{"formula": "bond scission of adsorbed CH3C(CH2)CH3 that gives CH3C(CH)CH3* and H* on ruthenium (0001)", "xc": "r²SCAN+rVV10//rev-vdW-DF2", "remark": "not checked against measurements", "reaction energy at infinite separation of the adsorbed species [eV]": -0.40}
{"formula": "surface reaction RhCl(CO)2(ads) + BH2(ads) → Rh(CO)2(ads) + BH2Cl(ads) on Rh(211)", "xc": "rev-vdW-DF2", "remark": "this method missed its lab check", "ΔE‡ from the separately adsorbed reactants [eV]": 0.89}